Computed values

## Ta₂Se₅ (tantalum selenide) [No. 59], (001) in-plane biaxial strain of -3%
HSE06+D3 results
d_max from Ta to its first coordination shell: 2.610 Å
out-of-plane strain normal to (001): 2.467 %

## intermetallic Ta₃Ru₃Pd₂ [No. 47], (100) in-plane biaxial strain of -2.25%
r2SCAN meta-GGA results
d_max from Ta to its first coordination shell: 2.916 Å
out-of-plane strain normal to (100): 2.204 %